Calculated properties

* Hf4MgN5 (space group I4/m), (001)-oriented surface, slab: large: RPBE H adsorption energy (RPBE) -0.33 eV
* Zn3Ni7 (space group Cmmm), (151)-oriented surface, slab: large: RPBE H adsorption energy (RPBE) -0.57 eV, Cl adsorption energy (RPBE) -1.09 eV, hydrogen adsorption energy minus chlorine adsorption energy calculated with the RPBE functional 0.52 eV